First-principles data

Calculations on post-spinel NaCrTiO$_4$ with r2SCAN+U (remark: the magnetic order is undecided) yield a net magnetization of 0.43 μB/atom.

With linear response in r2SCAN, we obtain for hexagonal WRu$_3$ in P6$_3$/mmc an electron-phonon coupling constant λ (r2SCAN) of 0.87.

With r2SCAN+DMFT at 600 K with a fixed double counting, we obtain for trigonal Mg$_9$CoPd$_2$Au$_6$ in P-31m (double counting: fixed, bands: r2scan, kelvin: 600) a relative DMFT spectral weight of the magnetic ions at the poorer gap edge (taken as 0 for no gap or a gap set by a wide band) of 0.00 %.

Calculations on triclinic MnRuO$_3$(SO$_4$) in P-1 with r2SCAN+U+rVV10 (remark: the magnetic order is undecided) yield a net magnetization of 0.33 μB/atom.

With AFQMC on cohesion (against r2SCAN+rVV10), we obtain for trigonal AgInSe$_2$ in P3m1 an AFQMC correction to the cohesive energy of -0.13 eV atom⁻¹.

Calculations on orthorhombic Li$_2$Mn$_2$GeO$_5$ in Pnma with r²SCAN yield an E$_{form}$ of -1.98 eV atom⁻¹.

Calculations on the (112) face of tetragonal Ni$_2$Pd$_5$Sb in I4/mmm with r²SCAN yield a surface formation energy of 1.46 J/m².

With r²SCAN, we obtain for triclinic Y$_2$CoVN$_4$ in P-1 an E$_{form}$ of -1.27 eV atom⁻¹.

With r²SCAN, we obtain for rhombohedral RuReO$_6$ in R-3 a crystallographic density D$_x$ of 6.41 g/cm3, an energy relative to competing phases of 57 meV/atom, an atomisation energy per atom of 5.18 eV atom⁻¹ and a DOS at E$_F$ of 0.14 per eV per atom.

With r2SCAN+DMFT at 600 K with a fixed double counting, we obtain for tetragonal Fe$_2$RuAl$_3$ in P4/mmm (double counting: fixed, bands: r2scan, kelvin: 600) a relative DMFT spectral weight of the magnetic ions at the poorer gap edge (taken as 0 for no gap or a gap set by a wide band) of 0.00 %.

Calculations on RbFeSiO4 in P63 (start: r²SCAN) with spin-polarised G₀W₀@r2SCAN (with r2SCAN+U's spin-orbit coupling added) yield an E$_g$ (r²SCAN+G₀W₀+SOC) of 5.24 eV, a splitting between majority- and minority-spin CBMs in r²SCAN-based G0W0 with spin-orbit interaction of 0.00 eV and a position of the lowest empty d state relative to the CBM from r²SCAN-based G₀W₀ with spin-orbit coupling of 0.00 eV.

With r²SCAN, we obtain for Zn3In2O4 in P-3m1 an E$_{form}$ of -1.42 eV atom⁻¹.